* 3C-silicon carbide: GGA-PBEsol (remark: doubtful: it includes the strain energy of another functional's geometry) relative energy E_rel (reference: R3m structure) 1.38 meV per atom